Simulation summary

Crystal; Symmetry; System; Theory; Remark; Softest optical mode frequency at q = 0 (negative if unstable) [cm-1]
Li2CuN; P3m1; -; PET-MAD-S 1.6 (machine-learned potential); -; 106.5
AgSbSSe; R3m; -; MACE-MPA-0 (machine-learned potential); -; 12.55
ordered GeS0.5Se0.5; Pmn2_1; -; LDA; -; 44.97
rutile tin dioxide; -; uniaxial strain ∥ [001]: +1.5%, transverse dimensions constant; rigid-ion Morse (force field); -; 169.8
MgZnO2; P3m1; +2.4% biaxial strain in the (0001) plane; rigid-ion Morse (force field); -; 161.6
Ru4N; Pm-3m; -; PBEsol; -; -164.2
BaTi2HfO6; I-42m; -; SevenNet-0 (machine-learned potential); -; -202.1
IrCoSi2; P2_1; -; MACE-MPA-0 (machine-learned potential); -; 94.15
AgZn5AlSn; R3m; -; PET-OMat-S (machine-learned potential); -; 37.85
Cd2ZnS2Se; I-4m2; ε_biax = -1% in the (001) plane; PBEsol; -; 39.19
GaN (gallium nitride); -; ε_biax = -1.5% in the (0001) plane; GFN1-xTB (tight binding); -; 97.83
PrB6; Pm-3m; -; MACE-MPA-0 (machine-learned potential); not the ground state; 83.85